First-principles data

Na2Ge2Se5 (P21/c)
functional: PBEsol
θ_D from the mean sound velocity: 138.0 K

Ba4Au2O (P21/m)
functional: r2SCAN
ΔH_f: -1.25 eV/atom

RuZr6Si2 (P-62m)
functional: HSE06
remark: without LO-TO splitting
top zone-centre optical mode: 314 1/cm

Cd2SnGeP2Sb2 (C2)
functional: LMBJ
hole effective mass m_h* harmonically averaged over directions: 0.109 mₑ

AlIn7N8 (Amm2)
functional: r2SCAN
density: 6.585 g/cc
⟨d_NN⟩: 2.072 Å
lattice parameter a: 6.966 Å
lattice parameter b: 6.957 Å
unit cell dimension c: 9.811 Å
average nearest-neighbor distance at the 4-coordinate N site: 2.132 Å

A-Gd2O3, shear strain of +5.4% between the [11-20] and [1-100] directions
functional: r2SCAN
largest atomic spin magnetic moment: 6.752 Bohr magnetons
E(ε) − E(0): 6.719 meV per atom
shear stress: 2.837 GPa

Sr2LuBiO6 (C2/m), -0.8% biaxial strain in the (010) plane
functional: PET-OMat-S (machine-learned potential)
E(ε) − E(0): 1.547 meV per atom
avg. in-plane stress (+ = tension): -2.114 GPa

Ga3CoSc3Ge2 (P-62m)
functional: PBEsol
mean atomic volume: 16.3 Å3/atom

La3MgO (Pm-3m)
functional: MACE-MPA-0 (machine-learned potential)
mean atomic volume: 26.5 Å3/atom

HfMnGa (I4mm)
functional: PBEsol
mean atomic volume: 15.0 Å3/atom

MnAu2GeSe4 (I-42m)
functional: r2SCAN
density: 6.901 g/cc
⟨d_NN⟩: 2.476 Å
lattice parameter a: 5.821 Å
unit cell dimension c: 11.89 Å
average nearest-neighbor distance at the 4-coordinate Au site: 2.593 Å

Nb3VO10 (P1), +1.6% biaxial strain in the (001) plane
functional: HSE06
theoretical lowest direct bandgap: 3.506 eV

beta-brass (CuZn) (Pm-3m), -0.75% biaxial strain in the (111) plane
functional: LDA
D(E) averaged from about 0.2 eV below to about 0.2 eV above E_F: 0.229 states/eV per atom
mean carrier speed at the Fermi energy: 13.30 10⁵ m/s
E(ε) − E(0): 1.377 meV per atom
avg. in-plane stress (+ = tension): -2.852 GPa

Ti2Pd7 (C2/m)
functional: PBEsol
mean atomic volume: 15.3 Å3/atom

Al5Cu3NiIr (P4mm)
functional: HSE06
mean atomic volume: 12.9 Å3/atom

RhV3Ti2 (R-3m), keeping the Hf2V3Rh lattice
functional: SevenNet-0 (machine-learned potential)
elastic constant C44: 18.03 GPa
Poisson's ratio from the Hill-averaged bulk and shear moduli: 0.409
longitudinal wave speed c_L in a polycrystal: 4.909 km s⁻¹
S-wave velocity of the polycrystalline material: 1.928 km s⁻¹
θ_D from the mean sound velocity: 255.4 K